Computed values

aqueous [Y(NH2O)(H2O)6]²⁺, distorted dodecahedral, singlet, ligand bound by 1 O on N and 1 amine N; ligand, in any protonation state: hydroxylamine | B3LYP-D4/C-PCM with no outer waters | highest harmonic vibrational frequency: 3843 1/cm
layered hexagonal (held flat) ZnO with Ca on 8.33% of the cation sites, clamped to the wurtzite phase's (0001) plane at +1% biaxial strain, one quasi-random Zn44Ca4O48 cell | r2SCAN+rVV10 | average Bader charge of Zn: 1.30 e | average Bader charge of Ca: 1.51 e | average Bader charge of O: -1.32 e